DFT results

Task: estimate the ωB97M-V/SMD//B3LYP-D4 with no outer waters result for aqueous [VF(H2O)5]²⁺ (octahedral, triplet).
Answer: WBO(V–F) 0.70, lowest V–O(H2O) WBI 0.32 and V–H₂O Wiberg bond order (highest value) 0.38